{"formula": "tetragonal Pd2Ca2Sr", "sg": "P4/mbm", "case": "neutral Pd vacancy defect (Vac(Pd)), supercell size: 30 atoms", "xc": "DFT-r2SCAN", "average displacement of first-nearest-neighbor atoms away from the defect site [Å]": 0.073, "largest host-atom relaxation distance [Å]": 0.178}
{"formula": "trigonal IrZr6Te2", "sg": "P31m", "case": "neutral Te vacancy defect (Vac(Te)), supercell size: 27 atoms", "xc": "DFT-r2SCAN", "average displacement of first-nearest-neighbor atoms away from the defect site [Å]": -0.001, "largest host-atom relaxation distance [Å]": 0.113}
{"formula": "monoclinic Zn7S6Se", "sg": "Cm", "case": "neutral Zn vacancy defect (Vac(Zn)) (site 3 of 7), supercell size: 28 atoms", "xc": "DFT-r2SCAN", "average displacement of first-nearest-neighbor atoms away from the defect site [Å]": -0.028, "largest host-atom relaxation distance [Å]": 0.105}
{"formula": "trigonal Pt3TiSi6", "sg": "P3m1", "case": "neutral Pt vacancy defect (Vac(Pt)) (site 1 of 3), supercell size: 30 atoms", "xc": "DFT-r2SCAN", "average displacement of first-nearest-neighbor atoms away from the defect site [Å]": -0.126, "largest host-atom relaxation distance [Å]": 0.659}